First-principles data

r2SCAN+rVV10 predicts that Sc2Be3C3 [P63/mmc] has a formation energy of -0.52 eV atom⁻¹.
PBEsol+DMFT at 600 K with a fixed double counting, paramagnetic predicts that CsBa3V7RuAs8 [C2] (double counting: fixed, bands: pbesol, kelvin: 600) has a band gap of the paramagnetic state from DMFT of 0.0 eV, a DMFT quasiparticle mass enhancement m*/m_b of 1.79, a γ per formula unit (DMFT) of 65.5 mJ/(mol K²), a maximum single-axis long-lived local moment of the paramagnetic phase from DMFT of 0.86 μ_B and a largest DMFT instantaneous local moment m_inst along the spin quantisation axis of 2.05 μ_B.
r2SCAN+U predicts that orthorhombic Al1 O6 Re1 Ti1 [Cmmm] has a theoretical density of 6.57 g/cm^3, a decomposition energy (negative if stable) of 38 meV atom⁻¹ and a D(E_F) of 0.18 per eV per atom.
r2SCAN+rVV10 predicts that triclinic Mo1 Se5 Sn1 [P1] has a cell volume per atom of 24.8 Å3/atom.